Within r2SCAN, an extra Mg atom in fluorosilicate glass (SiOF) with 7% F (charge +1, mean over cells' lowest sites) (remark: the glass is a bond-switching model) is found to have a Bader charge of Mg of 1.11 e and a total spin magnetic moment of 1 μ_B.
A Mg atom (bonded to 7 C, and to N of the surface) of intact adsorbed MgCp2 on β-Si3N4(0001) (6.0 NH2/nm², 6.0 NH/nm²) (surface coverage 0.67 nm⁻²) was studied in r²SCAN on r²SCAN+rVV10 geometries (remark: partly dissociated, with a bond stretched by over 18%), where its ground-state QTAIM charge of Mg equals 1.65 e, its net Bader charge of the core-ionized magnesium atom, core-hole charge included equals 2.00 e and its Bader electrons gained by the adsorbate upon core-hole creation (overestimates the charge transfer) equals 0.16.
F on O's site next to interstitial H in MgO (Fm-3m) (charge 0) was studied in r2SCAN, where its avg. Bader charge (2 Mg sites, 4.6 Å from defect center) equals 1.67 e.
A Mg atom (bonded to 2 C, and to 4 O of the surface) of intact adsorbed MgCp2 on Al2O3 (amorphous, 7.2 surface OH per nm²) (surface coverage 0.90 nm⁻²) was studied in r²SCAN on r²SCAN+rVV10 geometries (remark: one small patch, and a learned potential made the glass; the surface is metastable, as it has a lower form; partly dissociated, with a bond stretched by over 18%; a bond of the surface opens), where its ground-state QTAIM charge of Mg equals 1.69 e, its net Bader charge of the core-ionized magnesium atom, core-hole charge included equals 2.14 e and its Bader electrons gained by the adsorbate upon core-hole creation (overestimates the charge transfer) equals 0.20.
Within r²SCAN+rVV10, one Mg atom on free-standing monolayer h-BN with a four-atom hole (one N and its three neighbours) whose 6 rim atoms are replaced by O (where it lands) is found to have a Bader charge of Mg of 0.09 e, a local magnetic moment on the Mg atom from Hirshfeld partitioning of 0.00 μ_B, a total spin magnetic moment of 0 μ_B, a shortest magnesium–oxygen distance of 3.54 Å and a shortest magnesium–boron distance of 3.82 Å.
A Mg atom (bonded to 6 C, and to 2 O of the surface) of intact adsorbed MgCp2 on hydroxylated monoclinic HfO2(-111), with 2.3 terminal OH and 2.3 bridging OH per nm² (coverage 0.76 per nm²) was studied in r²SCAN on r²SCAN+rVV10 geometries (remark: partly dissociated, with a bond stretched by over 18%), where its ground-state QTAIM charge of Mg equals 1.68 e, its net Bader charge of the core-ionized magnesium atom, core-hole charge included equals 2.15 e and its Bader electrons gained by the adsorbate upon core-hole creation (overestimates the charge transfer) equals 0.21.
Within r2SCAN, cleavage through a sheet of Mg on Al sites in the (111) plane of Al (Fm-3m) (3.63 Mg per nm² or 1 per 4 primitive cells of the plane, neutral cell, cut between atomic planes 2.30 Å apart, with Mg on the relaxed surface after cleaving) is found to have a Bader charge on Mg of 1.44 e, a closest Mg-Al contact of 2.839 Å and a vertical position of Mg with respect to the outermost host atom (positive outward) of 0.33 Å.
Within r2SCAN, Mg on Ir's site at the coherent twin boundary on (111) in Ir (Fm-3m) is found to have a net atomic charge of Mg from Bader analysis, site nearest the fault plane of 1.64 e, a nearest-neighbor distance of Mg on the site nearest the fault plane of 2.73 Å, a Bader charge of Mg far from the fault of 1.64 e, a distance between Mg and its closest neighboring atom, far from the fault of 2.721 Å and a relaxation volume at a bulk-like site far from the fault plane of 0.6 Å³.
Within r2SCAN, Mg on Ti's site next to interstitial H in anatase TiO2 (I41/amd) (charge -1, atom: Mg with 6 O at 1.99 to 2.13 Å, part of the defect) is found to have a Mg Bader charge q (ground state) of 1.69 e.
Within r2SCAN, a magnesium substitutional on zirconium adjacent to a carbon substitutional on oxygen (Mg_Zr–C_O) in monoclinic zirconium(IV) oxide (P2_1/c) (charge +2, on the O site with 3 Zr at 2.05 to 2.16 Å, atom: Mg with 6 O at 1.96 to 2.45 Å and 1 C at 2.35 Å, part of the defect) is found to have a Mg Bader charge q (ground state) of 1.68 e.
an extra Mg atom in amorphous TiO2 (charge +2, mean over cells) was studied in r2SCAN (remark: a learned potential made the glass), where its Bader charge of Mg at the highest-energy point of the migration path equals 1.75 e, its net spin moment at the migration saddle point equals 0 μ_B, its Mg nearest-neighbor distance at the top of the migration barrier equals 1.87 Å and its strain energy of the amorphous host at the migration saddle point equals 2.67 eV.
Within r2SCAN, an extra magnesium atom in organosilicate glass (SiCOH) with one methyl group per three Si (+2 charge state, average over supercells) (remark: the glass is a bond-switching model) is found to have a Bader charge of Mg at the highest-energy point of the migration path of 1.78 e, a net spin moment at the migration saddle point of 0 μ_B, a Mg nearest-neighbor distance at the top of the migration barrier of 2.02 Å and a strain energy of the amorphous host at the migration saddle point of 2.42 eV.